First-principles data

1. PdHf2 in Fm-3m, neutral Pd vacancy, 24-atom cell, Hf-rich: MACE-MPA-0 (machine-learned potential) defect formation energy 2.59 eV
2. ordered Ga0.8Al0.2As in Cm, As(i)^{0}, 30-atom cell, from the pure elements: GGA-PBE (remark: doubtful) defect formation energy 3.07 eV
3. sodium hydride (Na2H) in P-3m1, V(H)^{0}, 27-atom cell, H-rich: PBEsol+D3(BJ) (remark: doubtful: it includes the strain energy of another functional's geometry) defect formation energy 0.45 eV
4. AlBN2 in Cm, V(B)^{0} (site 2 of 3), 36-atom cell, from the pure elements: MACE-MPA-0+D3(BJ) (machine-learned potential) defect formation energy 5.18 eV
5. yttrium scandium indium nitride (YSc3InN5) in R3m, Y(Sc)^{0} (site 2 of 3), 30-atom cell, from the pure elements: PET-OMAD-S (machine-learned potential) defect formation energy 0.55 eV
6. NbWSe3Te in P3m1, V(Te)^{0}, 24-atom cell, from the pure elements: SevenNet-0 (machine-learned potential) (remark: doubtful: it includes the strain energy of another functional's geometry) defect formation energy 1.97 eV
7. zinc gallium aluminum oxide (Zn2Ga3AlO8) in R-3m, V(Zn)^{0}, 28-atom cell, from the pure elements: SevenNet-0+D3(BJ) (machine-learned potential) defect formation energy 6.45 eV
8. ordered Sn0.5Si0.5C in P3m1, V(Sn)^{0} (site 3 of 3), 36-atom cell, from the pure elements: PET-OMat-S (machine-learned potential) defect formation energy 5.26 eV
9. ordered Sn0.0625Ge0.0625Si0.875 in P-42m, Ge(Si)^{0} (site 4 of 5), 32-atom cell, from the pure elements: PET-OMat-S (machine-learned potential) defect formation energy 0.03 eV
10. tetragonal perovskite BaTiO3, V(Ti)^{0}, 40-atom cell, from the pure elements: LDA (remark: doubtful: it includes the strain energy of another functional's geometry) defect formation energy 15.21 eV
11. Ti4C3N in Pm-3m, neutral N vacancy, 32-atom cell, from the pure elements: GGA-PBEsol defect formation energy 3.13 eV
12. intermetallic TaTiAl6 in P-6m2, Ti(Al)^{0} (site 1 of 2), 24-atom cell, from the pure elements: GGA-PBE (remark: doubtful: it includes the strain energy of another functional's geometry) defect formation energy -0.32 eV
13. scandium lead tin oxide (Sc2PbSnO6) in R3, H(i)^{0}, 30-atom cell, from the pure elements: rVV10 (remark: doubtful: it includes the strain energy of another functional's geometry) defect formation energy 1.09 eV
14. B2NP in R3m, B(P)^{0}, 52-atom cell, from the pure elements: LDA (remark: doubtful: it includes the strain energy of another functional's geometry) defect formation energy 1.19 eV
15. Sc2InGaO6 in R3, neutral Sc vacancy (site 1 of 2), 40-atom cell, from the pure elements: r²SCAN defect formation energy 14.08 eV
16. MoSi2-type Hf2Cu, O(i)^{0}, 27-atom cell, Hf-rich: MACE-MPA-0 (machine-learned potential) defect formation energy -4.37 eV
17. ordered Sc0.5In0.5N in R-3m, V(Sc)^{0}, 28-atom cell, from the pure elements: PET-OMat-S (machine-learned potential) defect formation energy 8.23 eV
18. SnSi2Ge3 in I-4m2, neutral Si vacancy, 30-atom cell, from the pure elements: r²SCAN (remark: doubtful: it includes the strain energy of another functional's geometry) defect formation energy 2.83 eV
19. ordered Si0.3Ge0.7 in R3m, V(Si)^{0} (site 3 of 3), 40-atom cell, Si-rich: vdW-DF2 (remark: doubtful: it includes the strain energy of another functional's geometry) defect formation energy 0.68 eV
20. lanthanum aluminum oxide (LaAlO3) in I4/mcm, Al(La)^{0}, 40-atom cell, from the pure elements: GGA-PBE defect formation energy 5.42 eV
21. In3P2Sb in I-4m2, neutral Sb-on-P antisite, 30-atom cell, from the pure elements: PBE+D3(BJ) (remark: doubtful: it includes the strain energy of another functional's geometry) defect formation energy 0.44 eV
22. α-TeO2 in P41212, V(Te)^{0}, 24-atom cell, Te-rich: SevenNet-l3i5 (machine-learned potential) defect formation energy 4.97 eV
23. ordered In0.5Ga0.5S in P-3m1, Ga(In)^{0}, under +0.75% of biaxial strain in the (0001) plane, 32-atom cell, from the pure elements: PBE+D3(BJ) (remark: doubtful) defect formation energy -0.31 eV
24. SnGe2N4 in P21/m, V(Sn)^{0}, 28-atom cell, from the pure elements: LDA (remark: doubtful: it includes the strain energy of another functional's geometry) defect formation energy 8.83 eV